First-principles data

Formula & Case & Theory & Remark & Stable charge across the gap of amorphous InGa3Zn2O8 [e] \\
\hline
O vacancy decorated with 2 H atoms near the amorphous Al$_{2}$O$_{3}$/amorphous InGa$_{3}$Zn$_{2}$O$_{8}$ interface & 4.9 Å into the a-InGa$_{3}$Zn$_{2}$O$_{8}$ from interface 1 & r2SCAN meta-GGA & one site in one model; shallow levels aren't counted; the passivant doesn't stay bonded at the defect; a nearby site is lower; a lower state of another sort isn't counted; includes a wider rearrangement of the stack & 4 \\
V_O near the a-HfO$_{2}$/a-InGa$_{3}$Zn$_{2}$O$_{8}$ interface & 5.8 Å into the a-HfO$_{2}$ from interface 1 & HISS & one site in one model; shallow levels aren't counted; a lower structure may be missing & 2 \\